An O atom (bonded to 2 In and 2 Zn; 2.84 Å from the defect) at an O vacancy (charge +2; the missing O was bonded to 2 In and 1 Ga; nearest metals In at 2.2 Å, Ga at 2.5 Å, Zn at 3.2 Å, Zn at 3.3 Å and In at 3.3 Å) in a-InGaZnO (In:Ga:Zn = 5:1:6) was studied in r²SCAN (remark: such values missed their lab check; a learned potential made the glass; includes a lasting rearrangement of the glass), where its ¹⁷O quadrupole coupling constant (C_Q) equals 3.02 MHz and its quadrupolar asymmetry parameter ηQ equals 0.85.
An O atom (bonded to 2 In and 1 Ga; 1.67 Å from the defect) at interstitial H (charge -1; as a hydroxyl; nearest metals Ga at 2.5 Å, Ga at 2.6 Å, In at 2.7 Å, In at 2.7 Å and In at 2.8 Å) in amorphous In-Ga-Zn oxide (In:Ga:Zn = 2:1:1) was studied in HSE06 on r2SCAN geometries (remark: such values missed their lab check; a learned potential made the glass; metals trap two of the electrons, and in HSE06 such forms are almost never as stable as charge +1; includes a lasting rearrangement of the glass), where its ¹⁷O quadrupole coupling constant (C_Q) equals 4.61 MHz.
An O atom (bonded to 1 In and 2 Zn; 3.11 Å from the defect) at interstitial H (charge -1; as a hydroxyl; nearest metals Zn at 2.2 Å, Zn at 2.3 Å, In at 2.5 Å, Zn at 2.7 Å and Zn at 2.9 Å) in a-InGaZnO (In:Ga:Zn = 1:1:4) was studied in LAK on r2SCAN geometries (remark: such values missed their lab check; a learned potential made the glass; metals trap two of the electrons, and in HSE06 such forms are almost never as stable as charge +1; includes a lasting rearrangement of the glass), where its ¹⁷O quadrupole coupling constant (C_Q) equals 3.46 MHz.
An O atom (bonded to 1 In and 2 Ga; 2.50 Å from the defect) at interstitial H (charge -1; as H on metal; nearest metals Ga at 1.8 Å, In at 2.0 Å, Ga at 2.8 Å, Ga at 3.0 Å and Ga at 3.2 Å) in amorphous In-Ga-Zn oxide (In:Ga:Zn = 2:3:1) was studied in LAK on r2SCAN geometries (remark: such values missed their lab check; a learned potential made the glass; usually not the lowest form at this charge), where its ¹⁷O quadrupole coupling constant (C_Q) equals 5.32 MHz.
An O atom (bonded to 1 In, 1 Ga and 1 Zn; 2.96 Å from the defect) at an O vacancy holding two H (charge +2; as one H on metal and a hydroxyl; the missing O was bonded to 1 In, 1 Ga and 1 Zn; nearest metals In at 2.0 Å, Ga at 2.0 Å, Zn at 2.5 Å, Zn at 2.9 Å and Ga at 2.9 Å) in a-InGaZnO4 obtained at a quenching rate of 3 K ps⁻¹ was studied in LAK on r2SCAN geometries (remark: such values missed their lab check; a learned potential made the glass), where its ¹⁷O quadrupole coupling constant (C_Q) equals 5.24 MHz.
Within r2SCAN with semicore states, an O atom (bonded to 3 In and 1 Ga at 1.83 to 2.49 Å) in amorphous In-Ga-Zn oxide (In:Ga:Zn = 2:2:1) (defect-free, quenched sample 8) (remark: such values missed their lab check; a learned potential made the glass; the sign means little, as η is near 1) is found to have a ¹⁷O quadrupole coupling constant (C_Q) of -2.76 MHz.
Within r2SCAN with semicore states, an O atom (bonded to 2 Ga and 1 Zn at 1.85 to 1.99 Å) in a-InGaZnO (In:Ga:Zn = 2:1:2) (undefected host, quenched structure no. 3) (remark: such values missed their lab check; a learned potential made the glass) is found to have a ¹⁷O quadrupole coupling constant (C_Q) of 3.80 MHz.
An O atom (bonded to 1 In and 2 Ga at 1.82 to 2.20 Å) in a-InGaZnO (In:Ga:Zn = 3:1:2) (undefected host, quenched structure no. 7) was studied in LAK on r2SCAN geometries (remark: such values missed their lab check; a learned potential made the glass), where its ¹⁷O quadrupole coupling constant (C_Q) equals 4.52 MHz.
Within HSE06 on r2SCAN geometries, an O atom (bonded to 2 In and 1 Ga; 2.68 Å from the defect) at an O vacancy holding two H (charge 0; as two H on metals; the missing O was bonded to 1 In and 2 Ga; nearest metals Ga at 1.8 Å, In at 2.1 Å, Ga at 2.9 Å, Ga at 3.0 Å and Ga at 3.3 Å) in amorphous In-Ga oxide (In:Ga = 1:1) (remark: such values missed their lab check; a learned potential made the glass; includes a lasting rearrangement of the glass) is found to have a ¹⁷O quadrupole coupling constant (C_Q) of 4.53 MHz.
An O atom (bonded to 1 In and 3 Zn at 1.97 to 2.15 Å) in a-InZnO (In:Zn = 1:5) (undefected host, quenched structure no. 2) was studied in r²SCAN (remark: such values missed their lab check; a learned potential made the glass), where its ¹⁷O quadrupole coupling constant (C_Q) equals 2.72 MHz and its quadrupolar asymmetry parameter ηQ equals 0.84.
Within HSE06 on r2SCAN geometries, an O atom (bonded to 3 In; 3.48 Å from the defect) at interstitial H (charge +1; as a hydroxyl; nearest metals In at 2.7 Å, In at 2.7 Å, In at 2.8 Å, In at 3.1 Å and In at 3.3 Å) in am-In2O3 (remark: such values missed their lab check; a learned potential made the glass; includes a lasting rearrangement of the glass) is found to have a ¹⁷O quadrupole coupling constant (C_Q) of 4.04 MHz.
An O atom (bonded to 4 In; 2.89 Å from the defect) at an O vacancy holding two H (charge 0; as two H on metals; the missing O was bonded to 3 In and 1 Zn; nearest metals In at 2.1 Å, In at 2.1 Å, In at 2.1 Å, In at 3.3 Å and In at 3.8 Å) in a-InGaZnO (In:Ga:Zn = 4:1:1) was studied in HSE06 on r2SCAN geometries (remark: such values missed their lab check; a learned potential made the glass; includes a lasting rearrangement of the glass), where its ¹⁷O quadrupole coupling constant (C_Q) equals 1.86 MHz.